Compound, Symmetry, Theory, Cell volume per atom [Å³ per atom]
Cr4GaAlC2, P-6m2, r2SCAN, 11.3